[PBEsol] NbIr3 (#166): transverse speed of sound in a polycrystal = 3.462 km/s, elastic Debye temperature = 466.9 K
[PBEsol] CoPdAu2In (#156) (remark: not the ground state): transverse speed of sound in a polycrystal = 1.213 km/s, elastic Debye temperature = 158.1 K
[LDA] RhCuAl2 (#123): transverse speed of sound in a polycrystal = 3.217 km/s, elastic Debye temperature = 458.6 K
[Stillinger-Weber (force field)] ordered Cd0.75Hg0.25S0.25Se0.75 (#6): transverse speed of sound in a polycrystal = 2.186 km/s, elastic Debye temperature = 241.5 K